Computed values

Compound	Functional	Remark	Thermochemical threshold Eth(0 K) [eV]
e + Ga(GeH₃)Cl₂ → GeH₃ + GaCl₂+ + 2e (dissociative ionization, gas phase)	r2SCAN-D4//ωB97X-D3(BJ)	not checked against measurements	10.98
gas-phase dissociative electron attachment e⁻ + GaMe2(OAc) → GaMe(OAc)⁻ + CH3	PBE0-D3(BJ)//ωB97X-D3(BJ)	not checked against measurements	1.83
gas-phase dissociative ionization e⁻ + InMe2Cl → InMeCl + CH3⁺ + 2 e⁻	PBE0-D3(BJ)//ωB97X-D3(BJ)	not checked against measurements	12.55
gas-phase dissociative ionization e⁻ + Si(O)MeF → SiOF⁺ + CH3 + 2 e⁻	CCSD(T)//ωB97X-D3(BJ)	not checked against measurements	13.78